Simulation summary

## Cl-terminated Si(100)-(2×1) (one Cl per dimer atom), O atom (bonded to Ru, and to Si of the surface; one of 2 alike) of intact adsorbed RuO4, adsorbate coverage of 0.85 per nm²
PBEsol ΔSCF on r2SCAN+rVV10 geometries results
remark: its lab check passed, but had no case like this; at best metastable, as a reacted form is lower; a bond of the surface opens; less sure, as electrons probably drifted into a level that the hole pulls down
core-level O 1s binding energy (from the vacuum level of the adsorbate-free surface, calibrated to one measured line): 536.51 eV

## Mo(110), with half a layer of O in threefold hollows (2×1), surface O atom (bonded to 3 Mo, and to Hf of the adsorbate; 0.2 Å above the adsorbate-free surface's top heavy atom; one of 2 alike) beside reacted HfCp(NMe2)3 (split into C9H17HfN2 (on Mo and O) and C2H6N (on Mo)), coverage 0.89 per nm²
r2SCAN ΔSCF on r2SCAN+rVV10 geometries results
remark: its lab check passed, but had no case like this; other products may be lower
core-level O 1s binding energy (from the Fermi level, calibrated to one measured line): 530.71 eV

## monoclinic HfO₂(010) film with Mo(110) top and bottom electrodes and 5.6 × 10¹⁴ cm⁻² of extra oxygen, O atom (bonded to 2 Hf at 2.01 to 2.16 Å and 1 Mo at 2.14 Å; 2.1 Å into the monoclinic HfO2(010) from the electrode's outer plane) in a stack
LAK ΔSCF on r2SCAN geometries results
remark: atoms' shifts narrowly missed their lab check; one small model of the interface; the oxide's binding energies are probably too high
core-level O 1s binding energy (from the Fermi level, calibrated to one measured line): 529.92 eV

## a-InGaZnO₄ functionalized with OH at 6.9 groups/nm², surface O atom (bonded to 2 Zn, and to Si of the adsorbate; 1.1 Å below the adsorbate-free surface's top heavy atom) beside intact adsorbed SiHCl3, adsorbate coverage of 0.86 per nm²
HSE06 ΔSCF on r2SCAN+rVV10 geometries results
remark: its lab check passed, but had no case like this; one small patch, and a learned potential made the glass; the surface is metastable, as it has a lower form; at best metastable, as a reacted form is lower; a bond of the surface opens
core-level O 1s binding energy (from the vacuum level of the adsorbate-free surface, calibrated to one measured line): 535.63 eV
core-level O 1s binding-energy shift (relative to the substrate's own line): 1.10 eV

## amorphous Al₂O₃ layer between (110)-oriented tungsten electrodes with an additional 6.2 oxygen atoms per square nanometre, O atom (bonded to 4 Al at 1.77 to 2.22 Å; 5.4 Å into the amorphous Al2O3 from the electrode's outer plane) in a stack
LAK ΔSCF on r2SCAN geometries results
remark: atoms' shifts narrowly missed their lab check; one small model of the interface; the stack has a lower, rebuilt form; the oxide's binding energies are probably too high
core-level O 1s binding energy (from the Fermi level, calibrated to one measured line): 531.99 eV

## hydroxylated rutile SnO2(110), with 4.7 terminal OH and 4.7 bridging OH per nm², surface O atom (bonded to 3 Sn; 1.8 Å below the surface's top heavy atom; one of 6 alike)
HSE06 ΔSCF on r2SCAN+rVV10 geometries results
remark: its lab check passed, but had no case like this
core-level O 1s binding energy (from the vacuum level, calibrated to one measured line): 536.35 eV
core-level O 1s binding-energy shift (relative to the substrate's own line): 0.32 eV

## clean (0001) surface of ruthenium, O atom (in CO; bonded to C) of reacted CoCp(CO)2 (split into C6H5CoO (on Ru) and CO (on Ru)), adsorbate coverage of 0.99 per nm²
PBEsol ΔSCF on r2SCAN+rVV10 geometries results
remark: its lab check passed, but had no case like this; other products may be lower
core-level O 1s binding energy (from the Fermi level, calibrated to one measured line): 531.86 eV

## TiN(001)/amorphous HfO₂/TiN(001) with an excess of 5.2 O atoms nm⁻², O atom (bonded to 3 Hf at 2.04 to 2.18 Å; 2.5 Å from the defect's centre; 4.4 Å into the amorphous HfO2 from the electrode's outer plane) at interstitial O (4.3 Å into the amorphous HfO2 from the electrode's outer plane) in a stack
LAK ΔSCF on r2SCAN geometries results
remark: atoms' shifts narrowly missed their lab check; one small model of the interface; the stack has a lower, rebuilt form; includes a wider rearrangement of the stack; atoms move off their sites; the oxide's binding energies are probably too high
core-level O 1s binding energy (from the Fermi level, calibrated to one measured line): 529.66 eV

## dried a-SiO₂ with strained, exposed Si atoms and 1.4 free OH groups per nm², surface O atom (bonded to H and Si; donating an H bond to S; 1.3 Å below the adsorbate-free surface's top heavy atom) beside reacted EtSH (split into C2H5S (on Si) and H (on O)), adsorbate coverage of 0.69 per nm²
PBEsol ΔSCF on r2SCAN+rVV10 geometries results
remark: its lab check passed, but had no case like this; one small patch, and a learned potential made the glass; the surface is metastable, as it has a lower form; other products may be lower
core-level O 1s binding energy (from the vacuum level of the adsorbate-free surface, calibrated to one measured line): 537.60 eV
core-level O 1s binding-energy shift (relative to the substrate's own line): -0.58 eV

## TiN(111) with a complete O monolayer at the would-be N positions and 1/3 ML of H bound to O, O atom (bonded to H and C; accepting an H bond from O, donating an H bond to O) of intact adsorbed hexafluoroacetylacetone (enol), adsorbate coverage of 1.08 per nm²
RPBE ΔSCF on r2SCAN+rVV10 geometries results
remark: its lab check passed, but had no case like this; an idealized termination; a bond of the surface opens
core-level O 1s binding energy (from the Fermi level, calibrated to one measured line): 533.49 eV

## clean monoclinic HfO₂(001) surface, O atom (in O2; bonded to O, and to 2 Hf of the surface; O-O 1.40 Å, O-surface Hf 2.19 to 2.30 Å) of reacted O3 (split into O2 (on Hf) and O (on Hf and O)), adsorbate coverage of 0.95 per nm²
HSE06 ΔSCF on r2SCAN+rVV10 geometries results
remark: its lab check passed, but had no case like this; the surface is metastable, as it has a lower form; other products may be lower; less sure, as electrons probably drifted into a level that the hole pulls down
core-level O 1s binding energy (from the vacuum level of the adsorbate-free surface, calibrated to one measured line): 538.34 eV
core-level O 1s binding-energy shift (relative to the substrate's own line): 2.30 eV

## hydroxylated monoclinic ZrO₂(1̄11) surface (4.5 bridging OH/nm²), surface O atom (bonded to H and Zr, and to Ru of the adsorbate; 0.4 Å above the adsorbate-free surface's top heavy atom) beside intact adsorbed RuO4, adsorbate coverage of 0.75 per nm²
PBEsol ΔSCF on r2SCAN+rVV10 geometries results
remark: its lab check passed, but had no case like this; a bond of the surface opens
core-level O 1s binding energy (from the vacuum level of the adsorbate-free surface, calibrated to one measured line): 536.20 eV
core-level O 1s binding-energy shift (relative to the substrate's own line): 1.37 eV